MnC3S in Pmm2 by r²SCAN+rVV10 -> calculated band gap 0.0 eV
Fe2LuSiC in Cmcm by DFT-r2SCAN -> largest atomic moment 1.73 μB, magnetisation 0.00 T, size of the spin polarisation at Fermi level 0.0 %, lead of parallel spins over the best other order -99 meV per magnetic atom
InNiF6 in P312 by r²SCAN+U -> formation energy -2.3 eV per atom
WHBr2 in Cmcm by r²SCAN+U+rVV10 -> calculated least direct gap 3.17 eV
tellurium chloride pentafluoride in Cmcm by r²SCAN+D4 -> volume 18 Å³ per atom
Hg8IBr in R3m by optB86b-vdW -> calculated band gap 0.0 eV
Ni5Ta2S10 in P2/m by DFT-PBE -> formation energy -0.6 eV per atom
Hg2La2O2Te3 in I-4m2 by DFT-r2SCAN -> density 7.41 g/cm³, energy above competing phases 47 meV/atom, cohesive energy 4.24 eV/atom
Cr3S8 in R-3 by DFT-r2SCAN -> largest atomic moment 2.68 μB, magnetisation 0.48 T, lead of parallel spins over the best other order 124 meV per magnetic atom
VCu2TlS4 in P-42m by DFT-r2SCAN -> calculated band gap 1.2 eV
AlBeB2 in R3m by DFT-r2SCAN -> shear modulus 61 GPa, Young's modulus 159 GPa
Fe2HgS4 in I-42m by DFT-r2SCAN -> largest altermagnetic splitting 0.28 eV, mean altermagnetic splitting 0.038 eV, lead of the best altermagnetic order over the best other 12.5 meV per magnetic atom
FeCuCl6 in R3 by r²SCAN+U+rVV10 -> density 3.09 g/cm³, energy above competing phases 19 meV/atom
Sn2SbSe2I3 in Cmc21 by r²SCAN+rVV10 -> formation energy -0.4 eV per atom
α-lithium metaaluminate by r²SCAN+rVV10 -> calculated least direct gap 7.64 eV
anti-Ruddlesden-Popper Sr4P2O in I4/mmm by DFT-HSE06 -> volume 26 Å³ per atom
MnCdCl4 in Fdd2 by r²SCAN+U -> formation energy -1.5 eV per atom
Mo3Ti9Si4B2 in P-62m by DFT-r2SCAN -> magnetic moment 0.0 μB per atom
Bi2MnMgSr in P-3m1 by DFT-r2SCAN -> volume 31 Å³ per atom
CmPtAl in Pnma by DFT-r2SCAN -> density 12.81 g/cm³, energy above competing phases -58 meV/atom, cohesive energy 5.47 eV/atom, states at Fermi level 0.46 per eV per atom
MoSrRa2O6 in C2/m by DFT-r2SCAN -> formation energy -2.8 eV per atom
SnAcRbO4 in I4mm by r²SCANh -> calculated band gap 4.4 eV
Cs2K4AsP in P4/mmm by r²SCAN+rVV10 -> magnetic moment 0.0 μB per atom
Hf2UN2 in R-3m by DFT-r2SCAN -> volume 15 Å³ per atom
Cr3FeLi4O8 in P-4m2 by r²SCAN+U -> formation energy -2.3 eV per atom
NiLiF4 in P21/c by DFT-r2SCAN -> density 3.89 g/cm³, energy above competing phases -1 meV/atom, cohesive energy 4.02 eV/atom
CrK3Te3 in P63/mcm by DFT-r2SCAN (remark: the magnetic order is undecided) -> largest atomic moment 3.34 μB, magnetisation 0.13 T, lead of parallel spins over the best other order 1 meV per magnetic atom
V6Si2B in P-62m by DFT-r2SCAN -> formation energy -0.6 eV per atom
SbBr4Cl in P-1 by DFT-HSE06 -> calculated least direct gap 1.83 eV
NbCr2MnO8 in Imm2 by r²SCAN+U -> density 5.19 g/cm³, energy above competing phases 25 meV/atom, states at Fermi level 0.11 per eV per atom
Al2MgCu2Te5 in C2 by DFT-r2SCAN -> calculated band gap 1.7 eV
SmMgSn in P4/nmm by DFT-r2SCAN (remark: 4f moments left out) -> largest atomic moment 0.27 μB, magnetisation 0.11 T, size of the spin polarisation at Fermi level 36 %, lead of parallel spins over the best other order 10.5 meV per magnetic atom